DFT results

* CsLaSeTe (R3m), on the lattice of CsLaSTe: DFT-HSE06 theoretical lowest direct bandgap 2.740 eV
* gold(I) fluoride (AuF), 2D sheet, on the lattice of TlF: rVV10 EA 6.32 eV
* Hf<sub>2</sub>IrRhCo<sub>2</sub>Ga<sub>2</sub> (P-4m2, no. 115): DFT-HSE06 density of states within about 0.2 eV of the Fermi energy 0.209 states/eV per atom, DOS spin polarization near E<sub>F</sub> 94.88 %, maximum local spin moment 1.551 μB
* Ce<sub>2</sub>S<sub>2</sub>Cl<sub>5</sub> (Cmmm, no. 65): SevenNet-0 (machine-learned potential) B<sub>0</sub> 23 GPa
* Pb<sub>3</sub>CdS<sub>4</sub> (P4/mmm, no. 123), P4mm order: MS0 (remark: doubtful: it includes the strain energy of another functional's geometry) ΔE relative to the P4/mmm configuration 0.003 meV per atom
* MoCo<sub>2</sub>NiSi<sub>5</sub> (Cm, no. 8), +0.5% uniaxial strain along [001]: MACE-MPA-0 (machine-learned potential) energy difference ΔE with respect to the unstrained lattice 0.158 meV per atom, uniaxial stress σ (positive in tension) 0.744 GPa
* CoNi<sub>3</sub>Mn<sub>2</sub> (P3m1, no. 156): N12 (remark: doubtful: it includes the strain energy of another functional's geometry) ΔH<sub>f</sub> 0.01 eV atom⁻¹
* Li7TaO6 (R3), +2.25% shear strain between [0001] and [11-20]: DFT (LDA) theoretical band gap 4.47 eV
* MgPb<sub>4</sub>SSe<sub>4</sub> (I4/m, no. 87), +1% biaxial strain in the (001) plane, other dimensions held: DFT-PBEsol m<sub>e</sub>* 0.19 m_e
* ReNi<sub>4</sub> (I4/m, no. 87): DFT-PBEsol B<sub>0</sub> 276 GPa
* zirconium disilicide (ZrSi<sub>2</sub>) (P6<sub>4</sub>22, no. 181): DFT-r2SCAN B<sub>0</sub> 136 GPa
* In<sub>3</sub>Se<sub>2</sub>S<sub>2</sub> (C2/m, no. 12): MACE-MPA-0 (machine-learned potential) ΔH<sub>f</sub> -0.49 eV atom⁻¹
* ReVS2Se2 (P-6m2, no. 187), on the lattice of ZrVS2Se2: r2SCAN+rVV10 density of states within about 0.2 eV of the Fermi energy 0.360 states/eV per atom, DOS spin polarization near E<sub>F</sub> 69.33 %, maximum local spin moment 1.453 μB
* Ge<sub>2</sub>H<sub>6</sub>O<sub>2</sub>S (Cmcm, no. 63): HSE06+D3 longest Ge bond length in the first coordination shell 1.518 Å
* CaAl2SiO6 (Cc): SevenNet-l3i5 (machine-learned potential) ΔH<sub>f</sub> -2.98 eV atom⁻¹; vs measured: CaAl2SiO6 (Ca-Al pyroxene, C2/c): formation enthalpy = -3298.2 kJ/mol (298 K)
* Fe<sub>5</sub>Co<sub>2</sub>Ni (R3m, no. 160): HSEsol net magnetic moment μ 2.47 μB per atom